Computed values

Crystal & System & Method & Remark & Segregation energy relative to a substitutional site in bulk Ir (negative = favorable segregation) [eV] \\
\hline
W at the fcc Ir Σ7 (321)[$\bar{1}$11] symmetric tilt GB & solute at the Ir site with the most free volume, 1 atom per 0.83 nm² & DFT-r2SCAN & this method missed its lab check & 0.09 \\